Calculated properties

Formula	Space group	Case	Theory	Remark	net magnetic moment μ [μB/atom]
orthorhombic CoCrO<sub>4</sub>	#63	(110) facet, 13.4 Å film	DFT-HSE06	-	0.61
tetragonal Hf<sub>5</sub>Mn<sub>4</sub>Fe	#123	(101) facet, 12.2 Å film	DFT-PBEsol	doubtful	0.46